Computed values

According to r2SCAN on HSE06 geometries, the complex formed by Al-site Ge and a native N interstitial in aluminium nitride (charge +1, spin 1/2, about Cs symmetry, nucleus: Al with 4 N at 1.84 to 1.88 Å, 2.54 Å from the atom with the most spin, mean of 2 alike) (remark: the isotropic part lacks core polarization) has an isotropic ²⁷Al hyperfine coupling a of 56.5 MHz and an axial ²⁷Al hyperfine coupling b (A∥ = a + 2b) of 8.16 MHz.

According to DD-PBE0 on HSE06 geometries, the complex formed by Al-site Zr and Al-site Zr in corundum (aluminum(III) oxide) (charge +1, spin 1/2, about D3 symmetry, nucleus: Al with 6 O at 1.81 to 2.00 Å, 2.93 Å from the atom with the most spin, mean of 6 alike) (remark: the isotropic part lacks core polarization) has an isotropic ²⁷Al hyperfine coupling a of 2.72 MHz and an axial ²⁷Al hyperfine coupling b (A∥ = a + 2b) of 0.40 MHz.